chlorine impurity at the Σ5 (310)[001] symmetric tilt boundary in fcc copper, Cu-site substitution, solute areal density 4.95 nm⁻² by DFT-r2SCAN (remark: the solute changed the boundary's structure) → minimum Cl-Cu distance 2.35 Å, Bader charge on the chlorine solute -0.61 e, segregation-induced normal expansion of the grain boundary, relative to the undecorated boundary 0.51 Å